Simulation summary

We ran CAM-B3LYP on titanium on the cadmium site (TiCd) in wurtzite cadmium sulfide (dopant: Ti, 25%) and found that its cell spin magnetic moment is 2 Bohr magnetons and its largest atomic spin magnetic moment is 1.648 Bohr magnetons.
When magnesium on the aluminum site (MgAl) (next to 4 P) in ordered In0.25Al0.75P0.75Sb0.25 (R3m) (1-in-12 replacement) is calculated with r2SCAN+D3(BJ)-ATM (remark: doubtful: the moment doesn't fit the electron count, so bands are partly filled on this k-mesh), the cell spin magnetic moment is 0.556 Bohr magnetons and the largest atomic spin magnetic moment is 0.067 Bohr magnetons.
We ran LDA on tellurium on the bromine site (TeBr) in Br2Li5N (Immm) (1-in-8 replacement) and found that its cell spin magnetic moment is 1.004 Bohr magnetons and its largest atomic spin magnetic moment is 0.169 Bohr magnetons.
When a neutral hydrogen vacancy defect (VH) (site 1 of 2) in BaBr2H4O2 (C2/c) (36 atoms per supercell) is calculated with LDA, the cell spin magnetic moment is 1 Bohr magnetons and the largest atomic spin magnetic moment is 0.495 Bohr magnetons.
When a neutral aluminum vacancy defect (VAl) (site 5 of 5) in Al5As3Ga2P4 (P1) (28 atoms per supercell) is calculated with r2SCAN (remark: doubtful: the moment doesn't fit the electron count, so bands are partly filled on this k-mesh), the cell spin magnetic moment is 1.684 Bohr magnetons and the largest atomic spin magnetic moment is 0.290 Bohr magnetons.
We ran PBEsol on rhodium on the silicon site (RhSi) in Bi2O9Si3 (P6_3/m) (1-in-6 replacement) and found that its cell spin magnetic moment is 1 Bohr magnetons and its largest atomic spin magnetic moment is 0.450 Bohr magnetons.
We ran r2SCAN on iridium on the germanium site (IrGe) in ZrGeO4 (zirconium germanate) (C2/c) (1-in-4 replacement) and found that its cell spin magnetic moment is 1 Bohr magnetons and its largest atomic spin magnetic moment is 0.675 Bohr magnetons.
When iridium on the magnesium site (IrMg) in wurtzite magnesium selenide (1-in-36 replacement) is calculated with r2SCAN, the cell spin magnetic moment is 3 Bohr magnetons and the largest atomic spin magnetic moment is 1.737 Bohr magnetons.
When phosphorus on the aluminum site (PAl) in cubic double perovskite strontium aluminum niobate (1-in-4 replacement) is calculated with r2SCAN+rVV10, the cell spin magnetic moment is 2 Bohr magnetons and the largest atomic spin magnetic moment is 0.375 Bohr magnetons.
We ran r2SCAN on Pd substituting for Ge in Fe3Ge (Pm-3m) (1 in 8) (remark: doubtful: the k-mesh, or the interpolation on it, may be too coarse) and found that its cell spin magnetic moment is 60.85 Bohr magnetons.
When chlorine on the selenium site (ClSe) (site 2 of 5) in ordered Ga0.5Al0.5Te0.375Se0.625 (P3m1) (1-in-20 replacement) is calculated with PBEsol+D3 (remark: doubtful: the moment doesn't fit the electron count, so bands are partly filled on this k-mesh), the cell spin magnetic moment is 0.778 Bohr magnetons and the largest atomic spin magnetic moment is 0.138 Bohr magnetons.
We ran r2SCAN on a neutral Nb vacancy (site 2 of 3) in TaNb3O10 (P1) (28-atom cell) and found that its cell spin magnetic moment is 1 Bohr magnetons and its largest atomic spin magnetic moment is 0.430 Bohr magnetons.
We ran r2SCAN on a neutral aluminum vacancy defect (VAl) (site 1 of 2) in AlIn2N3 (R3) (24 atoms per supercell) and found that its cell spin magnetic moment is 3 Bohr magnetons and its largest atomic spin magnetic moment is 0.658 Bohr magnetons.
We ran EV93 on tin on the chromium site (SnCr) in CrNa2O4Sc (P2/m) (1-in-4 replacement) and found that its cell spin magnetic moment is 7.997 Bohr magnetons and its largest atomic spin magnetic moment is 2.824 Bohr magnetons.
We ran TM on nitrogen on the oxygen site (NO) (4-fold site) in KLaO6Ti2 (C2/m) (1-in-18 replacement) and found that its cell spin magnetic moment is 1.001 Bohr magnetons and its largest atomic spin magnetic moment is 0.521 Bohr magnetons.
When neutral fluorine at an interstitial site (F_i) in BeCl3Rb (Cmc2_1) (30 atoms per supercell) is calculated with LAK, the cell spin magnetic moment is 1 Bohr magnetons and the largest atomic spin magnetic moment is 0.416 Bohr magnetons.
We ran r2SCAN+D4 on Br substituting for Te in Li8N2Te (I41md) (1 in 4) and found that its cell spin magnetic moment is 1 Bohr magnetons and its largest atomic spin magnetic moment is 0.053 Bohr magnetons.
We ran r2SCAN+rVV10 on a neutral lanthanum self-interstitial (La_i) in AtLaNiO6 (P312) (27 atoms per supercell) and found that its cell spin magnetic moment is 3 Bohr magnetons and its largest atomic spin magnetic moment is 0.871 Bohr magnetons.
We ran HSEsol on a neutral potassium-on-tin antisite defect (KSn) (6-fold site) in ordered K0.5Na0.5SnCl3 (R3) (30 atoms per supercell) (remark: doubtful) and found that its cell spin magnetic moment is 0.500 Bohr magnetons and its largest atomic spin magnetic moment is 0.174 Bohr magnetons.
We ran r2SCAN on a neutral Ba vacancy (site 2 of 2) in Ba3HfTi2O9 (P-3m1) (30-atom cell) and found that its cell spin magnetic moment is 2 Bohr magnetons and its largest atomic spin magnetic moment is 0.224 Bohr magnetons.
We ran PBEsol+SOC on sodium on the tin site (NaSn) in LN-type zinc metastannate (dopant: Na, 25%) and found that its cell spin magnetic moment is 2.999 Bohr magnetons, its largest atomic spin magnetic moment is 0.395 Bohr magnetons and its maximum magnitude of the site-projected orbital moment is 0.011 Bohr magnetons.
When arsenic on the sulfur site (AsS) (site 1 of 2) in Cd7S4Se3 (R3) (1-in-8 replacement) is calculated with PBEsol (remark: doubtful: the moment doesn't fit the electron count, so bands are partly filled on this k-mesh), the cell spin magnetic moment is 0.703 Bohr magnetons and the largest atomic spin magnetic moment is 0.116 Bohr magnetons.
When lithium on the tin site (LiSn) in 2H-tin disulfide (dopant: Li, 16.7%) is calculated with r2SCAN, the cell spin magnetic moment is 3 Bohr magnetons and the largest atomic spin magnetic moment is 0.307 Bohr magnetons.
We ran PBEsol+SOC on tungsten on the zirconium site (WZr) in t-zirconia (1-in-8 replacement) and found that its cell spin magnetic moment is 1.967 Bohr magnetons, its largest atomic spin magnetic moment is 1.444 Bohr magnetons and its maximum magnitude of the site-projected orbital moment is 0.229 Bohr magnetons.